At the r2SCAN level, LiLu2RuO6 (P21/c) (on the lattice of LiLa2RuO6) shows a magnetic moment of 0.30 μB/atom.
At the WC level, L12 Pt3Ag (Pm-3m) (+0.8% biaxial strain in the (001) plane) shows a mean Fermi velocity of 4.177 10⁵ m/s.
According to MS1, Pb3STe2 (Imm2) (on the lattice of Hg3STe2) has a density of states within about 0.2 eV of the Fermi level of 0.101 states/eV per atom.
According to PBEsol, TaNb3Pt (Cmmm) has a longitudinal speed of sound in a polycrystal of 4.695 km/s, a transverse speed of sound in a polycrystal of 2.078 km/s and an elastic Debye temperature of 271.8 K.
According to HSE12s, Y2ZrN3 (P-3m1) (at 12 GPa) has a computed band gap of 0.00 eV.
At the MACE-MPA-0 (machine-learned potential) level, AlB2-type CrB2 (+1.5% shear strain between [1-100] and [11-20]) shows an energy relative to the unstrained cell of 1.204 meV/atom and a shear stress of 3.405 GPa.
At the PBEsol level, TiTe (Pnma) shows a density of 7.073 g/cm³, a mean distance to the nearest neighbour of 2.681 Å, a lattice constant a of 6.726 Å, a lattice constant b of 3.678 Å, a lattice constant c of 6.660 Å and a mean distance from the Ti site to its 8 nearest neighbours of 2.864 Å.
At the r2SCAN level, Al4CN2O (I-42m) (at 9 GPa) (remark: without LO-TO splitting) shows a highest zone-center phonon of 884 cm-1.